{"formula": "amorphous HfO2 with 6.7 OH per nm²", "case": "reaction [C4H9S]* + Hf(MeCp)2Me2 → Me* + [C4H9S]Hf(MeCp)2Me (Hf(MeCp)2Me2 = dimethylbis(methylcyclopentadienyl)hafnium) at a full inhibitor layer of butanethiol (bound by BuSH + OH* → C4H9S* + H2O; 3.3 per nm²), 1.19 nm² cell, gas at 10 Pa", "xc": "transition-state theory on ωB97M-V//r2SCAN+rVV10", "remark": "not checked against measurements; an unconfirmed saddle; in the adsorbed product the ligand only bridges to the surface; one patch of a glass that a learned potential made; the separated products may be too high; with estimated vibrations", "log10(r_net / s⁻¹) per site at 150 °C, competing reactions neglected": -8.5, "log10(r_net / s⁻¹) per site at 250 °C, competing reactions neglected": -7.6, "log10(r_net / s⁻¹) per site at 350 °C, competing reactions neglected": -6.9}
{"formula": "clean Ru(0001)", "case": "reaction Hf(NMe2)4 → C8H23HfN4* + H* (by C-H scission; Hf(NMe2)4 = tetrakis(dimethylamido)hafnium) at a full inhibitor layer of acetic acid (bound by AcOH → C2H3O2* + ½ H2; 7.6 per nm²), less one molecule per cell,, 1.57 nm² cell, gas at 10 Pa", "xc": "transition-state theory on r2SCAN+rVV10", "remark": "not checked against measurements; a product has no bond to the surface, and might desorb; an unconfirmed saddle; assumes that the H is carried off; with estimated vibrations", "log10(r_net / s⁻¹) per site at 150 °C, competing reactions neglected": -8.7, "log10(r_net / s⁻¹) per site at 250 °C, competing reactions neglected": -8.3, "log10(r_net / s⁻¹) per site at 350 °C, competing reactions neglected": -8.0}
{"formula": "amorphous Si₃N₄ film surface with NH₂ and NH site densities of 4.3 and 4.3 nm⁻², respectively", "case": "reaction Mo(CO)6 → Mo(CO)5* + CO at a full inhibitor layer of hexafluoroacetylacetone (enol) (bound by Hhfac + NH2* → C5HO2F6* + NH3; 1.7 per nm²), less one molecule per cell,, 1.16 nm² cell, gas at 10 Pa", "xc": "transition-state theory on HSE06-D3(BJ)//r2SCAN+rVV10", "remark": "not checked against measurements; its edge-sharing tetrahedra may be unusually reactive; one patch of a glass that a learned potential made; the slab has a lower form; with estimated vibrations", "log10(r_net / s⁻¹) per site at 150 °C, competing reactions neglected": -10.9, "log10(r_net / s⁻¹) per site at 250 °C, competing reactions neglected": -8.9, "log10(r_net / s⁻¹) per site at 350 °C, competing reactions neglected": -7.5}
{"formula": "non-crystalline SiO₂ with 4.1 surface OH groups per square nanometer", "case": "reaction O-[C5H13O2Si]* + HfCp2Me2 → O-Hf(C5H5)2Me* + [C5H13O2Si]Me (HfCp2Me2 = bis(cyclopentadienyl)dimethylhafnium) at a full inhibitor layer of trimethoxy(propyl)silane (bound by Si(nPr)(OMe)3 + H* → SiC5H13O2* + CH4O; 2.8 per nm²), less one molecule per cell,, 1.45 nm² cell, gas at 10 Pa", "xc": "transition-state theory on rev-vdW-DF2//r2SCAN+rVV10", "remark": "not checked against measurements; a higher saddle may lie on the way; from a constrained structure, not a true saddle; one patch of a glass that a learned potential made; the slab has a lower form; with estimated vibrations", "log10(r_net / s⁻¹) per site at 150 °C, competing reactions neglected": -24.7, "log10(r_net / s⁻¹) per site at 250 °C, competing reactions neglected": -20.6, "log10(r_net / s⁻¹) per site at 350 °C, competing reactions neglected": -17.7}
{"formula": "amorphous Al2O3 with 7.2 OH per nm²", "case": "reaction [C2H5S]* + MoO2Cl2 → Cl* + [C2H5S]MoO2Cl at a full inhibitor layer of ethanethiol (bound by EtSH + OH* → C2H5S* + H2O; 4.5 per nm²), 1.11 nm² cell, gas at 10 Pa", "xc": "transition-state theory on r2SCAN+rVV10", "remark": "not checked against measurements; one patch of a glass that a learned potential made; the slab has a lower form; with estimated vibrations", "log10(r_net / s⁻¹) per site at 250 °C, competing reactions neglected": 1.8, "log10(r_net / s⁻¹) per site at 400 °C, competing reactions neglected": 1.0, "log10(r_net / s⁻¹) per site at 550 °C, competing reactions neglected": 0.5}
{"formula": "clean W(110)", "case": "reaction [C5H14NSi]* + SiH2I2 → I* + [C5H14NSi]SiH2I* at a full inhibitor layer of (dimethylamino)trimethylsilane (bound by SiMe3(NMe2) → SiC5H14N* + ½ H2; 2.0 per nm²), 1.48 nm² cell, gas at 10 Pa", "xc": "transition-state theory on r2SCAN+rVV10", "remark": "not checked against measurements; a product has no bond to the surface, and might desorb; other bonds change too; with estimated vibrations", "log10(r_net / s⁻¹) per site at 250 °C, competing reactions neglected": -3.7, "log10(r_net / s⁻¹) per site at 400 °C, competing reactions neglected": -2.9, "log10(r_net / s⁻¹) per site at 550 °C, competing reactions neglected": -2.4}
{"formula": "bare TiN(100)", "case": "reaction Hf(MeCp)2Me(OMe) → Hf(MeCp)2(OMe)* + Me* (Hf(MeCp)2Me(OMe) = methoxo(methyl)bis(methylcyclopentadienyl)hafnium), 1.16 nm² cell, gas at 10 Pa", "xc": "transition-state theory on r2SCAN+rVV10", "remark": "this method missed its lab check on sticking probabilities; a higher saddle may lie on the way; crowded by its periodic images; the product can fall back, so it assumes a further step that takes 1 s", "log10(r_net / s⁻¹) per site at 150 °C, competing reactions neglected": 2.2, "log10(r_net / s⁻¹) per site at 250 °C, competing reactions neglected": -1.4, "log10(r_net / s⁻¹) per site at 350 °C, competing reactions neglected": -3.9, "log10(r_net / s⁻¹) per site at 450 °C, competing reactions neglected": -5.7}
{"formula": "bare Cu(111)", "case": "reaction Ru(EtCp)2 → C14H17Ru* + H* (by C-H scission; Ru(EtCp)2 = bis(ethylcyclopentadienyl)ruthenium) at a full inhibitor layer of hexanethiol (bound by HexSH → C6H13S* + ½ H2; 6.1 per nm²), less one molecule per cell,, 1.48 nm² cell, gas at 10 Pa", "xc": "transition-state theory on r2SCAN+rVV10", "remark": "not checked against measurements; a higher saddle may lie on the way; an unconfirmed saddle; assumes that the H is carried off; the inhibitors move aside, over an unknown barrier; with estimated vibrations", "log10(r_net / s⁻¹) per site at 150 °C, competing reactions neglected": -24.9, "log10(r_net / s⁻¹) per site at 250 °C, competing reactions neglected": -20.2, "log10(r_net / s⁻¹) per site at 350 °C, competing reactions neglected": -17.0}